Simulation summary

According to HSEsol, WTe2 [R3m] has a theoretical electronic band gap of 1.3 eV. Measurements on WTe2 (1T', 6-layer polytype) find a band gap of 0.06 eV (quantum spin Hall monolayer on bilayer graphene/6H-SiC, ARPES).
At the r2SCAN level, ordered Cs0.5K0.5Cl [R-3m, no. 166] (at 6 gigapascals) shows an average volume per atom of 29 Å^3/atom.